Calculations on hexagonal wurtzite ZnO ((0001) layer biaxially strained by +3%) with LDA (remark: not checked against measurements) yield a piezoelectric coupling coefficient kt^2 of 15.9 %.
Calculations on a Hf vacancy in ferroelectric orthorhombic hafnium(IV) oxide (total magnetic moment 1 μB for q = -3 and 0 μB for q = -4, metastable configuration at q = -4) with HSE06 (remark: one charge is never the lowest (negative U); the carrier changes its orbital on the way; from an extrapolated curve; such barriers missed their lab check, and real ones can be far lower) yield a height of the crossing point above the initial-state minimum in the configuration coordinate diagram, hole capture at q = -4 of 0.03 eV.